At the optB88-vdW level, SrYPb6 in Fm-3m (remark: doubtful) shows an excess enthalpy over a mechanical mixture of Pm-3m YPb3 and Pm-3m SrPb3 of 2.443 meV per atom.